crystal; space group; method; me* [m₀]
Mn2P4O13; P21/c; r²SCAN+U; 34.00
Cs3Pb2Br4Cl3; Imm2; r²SCAN+rVV10; 0.28
monoclinic Au2GeS2Se2Sr; C2, #5; r²SCAN+rVV10; 0.31
CuMg14AlO16; Pmmm; r²SCAN; 0.39
C12H24HgI2O6; C2/m; r²SCAN+rVV10; 1.10
Cu2B2SeS3; C2; r²SCAN; 0.45
CsSn2Br5; I4/mcm; r²SCAN+rVV10; 0.43
CuInZrSe3; P21/m; r²SCAN; 0.89